First-principles data

r2SCAN+D3(BJ) predicts that a Ti dopant on a Sc site in monoclinic ScInGaN₃ (No. 9) (1/6 substitution) has a substitution energy of 1.4 eV. r2SCAN+D3(BJ)+SOC predicts that a S dopant on an As site (site 2 of 2) in triclinic In₄Ga₄As₃Sb₅ (No. 1) (1/6 substitution) (remark: doubtful) has a substitution energy of -0.2 eV. mBEEF gives an In dopant on a Sb site (site 2 of 2) in rhombohedral GeSb₂Te₄ (No. 160) (1/8 substitution) (remark: doubtful: it includes the strain energy of another functional's geometry) a substitution energy of -0.5 eV. rVV10 gives an As dopant on a S site (site 2 of 3) in trigonal Hf₃Ta₂S₃Se₇ (No. 156) (1/9 substitution) a substitution energy of 2.5 eV. DFT (r2SCAN) gives an Al dopant on a Co site in monoclinic Nb₂CoSi₂ (No. 12) (1/6 substitution) a substitution energy of 1.2 eV. SevenNet-0 (machine-learned potential) predicts that a Ga dopant on a Pt site in tetragonal Ir₂Pt (No. 139) (1/9 substitution) has a substitution energy of -1.1 eV. r2SCAN+rVV10 predicts that a B dopant on a C site (site 3 of 3) in triclinic Cu₂C₃S₃ (No. 2) (1/12 substitution) (remark: doubtful: it includes the strain energy of another functional's geometry) has a substitution energy of -0.3 eV. DFT (r2SCAN) predicts that Ta substituting for Hf (next to 9 Hf, 1 Mo and 4 Pd) in Hf4MoPd (P4/mmm) (1 in 16) has a substitution energy of 0.5 eV.